Within harmonic transition-state theory on RPBE//rev-vdW-DF2, the surface reaction PH3* → PH2* + H* over η2-CuAl(001) (Al/Cu termination, b < c < a setting) is found to have a log₁₀ of the forward rate constant k_f (s⁻¹) at 200 °C of 7.3, a log₁₀ of the forward rate constant k_f (s⁻¹) at 300 °C of 8.1, a log₁₀ of the forward rate constant k_f (s⁻¹) at 400 °C of 8.8, a log10 of the reverse rate constant in s⁻¹ at 300 °C, per site at unit coverages of 2.4 and a log10 of the probability of reaction per surface impingement from the gas at 300 °C of -5.2. Within r²SCAN+rVV10, initially bare α-MoO3(010), after adsorbing 3.1 HCl per nm² (1.29 nm² cell) (remark: a rebuilt layer, which a real surface needn't reach; from a provisional projection; the slab may be too thin) is found to have an average ICOHP of uncleaved oxygen–molybdenum back bonds before the surface is modified (raised surface O with 2 added H attached) of -9.18 eV and a ⟨ICOHP⟩ of intact O–Mo back bonds after modification (lifted surface O carrying 2 added H) of -2.60 eV. Within RPBE on r²SCAN geometries, the recoil ejection of Hf from the surface of clean amorphous HfO2 after replacing O with 2 F at 0.8 nm⁻² (kick along the outward normal to the Hf atom, which has 5 Hf-O and 1 Hf-F bonds to the surface and lies 1.08 Å below the highest atom, 1.19 nm² cell at 0 K) (remark: not checked against measurements; a learned potential made the glass) is found to have an unrelaxed binding energy of Hf (cost of removal as a neutral atom, all atoms fixed) of 22.48 eV. Within DD-r²SCAN, a zinc-for-cadmium substitution (ZnCd) in CdTe (in its lowest form at each charge) (remark: not checked against measurements) is found to have a defect relaxation volume for q = 0 of -14.3 Å3, a biaxial strain coefficient of the formation energy, (001) plane, tensile strain positive, charge state q = 0 of 25 meV/% and a ∂E_form/∂ε for [110] uniaxial loading with free lateral relaxation, tensile strain positive, charge 0 of 12 meV/%. Within HSE06 on r²SCAN geometries, an O atom (bonded to 2 In and 1 Ga; 2.66 Å from the defect) at interstitial H (charge -1; as a hydroxyl; nearest metals Ga at 2.4 Å, Ga at 2.4 Å, Ga at 2.5 Å, In at 2.6 Å and Ga at 3.1 Å) in amorphous In-Ga mixed oxide with a molar In-to-Ga ratio of 1:2 (remark: such values missed their lab check; a learned potential made the glass; metals trap two of the electrons, and in HSE06 such forms are almost never as stable as charge +1; includes a lasting rearrangement of the glass) is found to have a ¹⁷O quadrupole coupling constant (C_Q) of 4.91 MHz. The reaction TiCl4 → TiCl3* + Cl* (dissociative adsorption) on bare Cu2O(111) (1.24 nm² cell) was studied in rev-vdW-DF2//r²SCAN+rVV10 (remark: not checked against measurements), where its ΔE from the isolated reactants to the product at the lowest-energy site found equals -3.01 eV. The magnesium–tin complex (MgZn–SnZn) in ZnO (charge +1, spin 1/2, about Cs symmetry, nucleus: Sn with 4 O at 2.02 to 2.03 Å, part of the defect and with the most spin) was studied in r²SCAN on HSE06 geometries (remark: probably depends on the cell's size), where its net spin within the atom's Voronoi cell equals 0.145 electrons. The etch step *TiCl3 + *Cl → TiCl4(g) (the Ti is an adatom, and takes Cl from the terrace) on Ti(0001) with its terrace covered by 3.4 Cl per nm² (1.19 nm² cell) was studied in rev-vdW-DF2//r²SCAN+rVV10 (remark: not checked against measurements; its electronic state is in doubt; r2SCAN+rVV10's magnetism here may be an artefact), where its energy change of reaction through to fully separated products equals 5.74 eV, its ΔE_r to the lowest-energy adsorbed product found equals 0.55 eV and its product desorption energy, starting from its lowest-energy adsorption mode found equals 5.19 eV.